Calculated properties

At the DFT (LDA) level, B2 P1 Sb1(112̄0) (R3m) (film thickness 10.4 Å) (remark: doubtful: it includes the strain energy of another functional's geometry) shows a surface energy per unit area of 1.40 J/m².
According to GAM, Hf1 Ni1 Si2 Ti1(100) (I4̄m2) (film thickness 9.5 Å) (remark: doubtful: it includes the strain energy of another functional's geometry) has a surface energy per unit area of 1.92 J/m².
According to SG4, Cu3 Pd2 Y2(100) (C2/m) (film thickness 4.4 Å) (remark: doubtful: it includes the strain energy of another functional's geometry) has a surface energy per unit area of 1.35 J/m².
According to DFT (r2SCAN), Cd4 Pb1 Te5(100) (Imm2) (film thickness 9.2 Å) has a surface energy per unit area of 0.23 J/m².
According to r2SCAN+SOC, the (100) surface of Hf2NiZnN (P4/nmm) (8.5 Å film) (remark: doubtful: it includes the strain energy of another functional's geometry) has a surface energy per unit area of 1.77 J/m².
According to MS1, I1 O3 Rb1(110) (Pmn2₁) (film thickness 10.9 Å) (remark: doubtful: it includes the strain energy of another functional's geometry) has a surface energy per unit area of 0.21 J/m².
According to DFT (PBEsol), Au2 Pd5 Sb1(100) (I4/mmm) (film thickness 6.1 Å) has a surface energy per unit area of 1.49 J/m².
According to DFT (r2SCAN), Ni2 V1 Zn1(110) (P4/mmm) (film thickness 3.6 Å) has a surface energy per unit area of 2.34 J/m².